Computed values

crystal, case, theory, remark, nuclear quadrupole coupling constant C_Q of ¹⁷O [MHz]
low-density non-crystalline InGaZnO4 (mass density 4.75 g/cm³), "O atom (bonded to 2 Ga and 1 Zn; 3.07 Å from the defect) at an O vacancy (charge +2; the missing O was bonded to 2 In and 1 Ga; nearest metals In at 2.1 Å, In at 2.3 Å, Ga at 2.7 Å, Ga at 3.3 Å and Ga at 3.9 Å)", HSE06 on r²SCAN geometries, such values missed their lab check; a learned potential made the glass, 4.66